First-principles data

Cu2SiO3 [P41]; DFT-HSE06; volume 17.9 Å³ per atom
Hf3SiS8 [C2/m, No. 12]; DFT-HSE06; calculated band gap 2.04 eV
InTaO3 [Pm-3m, No. 221]; DFT-r2SCAN; volume 13.2 Å³ per atom
MnFe5Si4 [R-3m, No. 166]; DFT-r2SCAN; shear modulus 153 GPa; Young's modulus 379 GPa
Ba3Ca3IrGa2 [P-62m, No. 189]; DFT-r2SCAN; net moment 0.00 μB per atom
KTaAs2 [I-4m2, No. 119], without spin polarization; r2SCAN+rVV10; energy of formation -0.32 eV per atom
CdZn3In2Al2As4S4 [P1, No. 1]; DFT (LDA); bulk modulus 71 GPa
NaLaTi2O6 (sodium lanthanum titanate) [R3, No. 146]; DFT-r2SCAN; density 5.08 g/cm³; cohesive energy 6.46 eV/atom
CoRuPd [R-3m, No. 166]; DFT-r2SCAN; energy of formation 0.18 eV per atom
Zr3Sb [P42/n, No. 86]; DFT-r2SCAN; shear modulus 48 GPa; Young's modulus 127 GPa
InGaS3 [R3m, No. 160]; r2SCAN+rVV10; shear modulus 24 GPa; Young's modulus 61 GPa
PdPtCdBi [Cmcm, No. 63]; DFT-r2SCAN; density 13.32 g/cm³; energy above competing phases 53 meV/atom; cohesive energy 3.60 eV/atom; states at Fermi level 0.37 per eV per atom
BaThZr5Pb [Cmcm, No. 63]; DFT-PBEsol; bulk modulus 49 GPa
CoGeO4 (010) surface [Cmmm, No. 65]; DFT-r2SCAN; surface energy 1.18 J/m²
HfV2O7 (hafnium pyrovanadate) [C2/c, No. 15]; DFT-r2SCAN; calculated least direct gap 3.14 eV
rhombohedral alite (tricalcium silicate); DFT-r2SCAN; density 3.09 g/cm³; energy above competing phases 52 meV/atom; cohesive energy 6.04 eV/atom [experiment: density 3.02 g/cm³ (hatrurite)]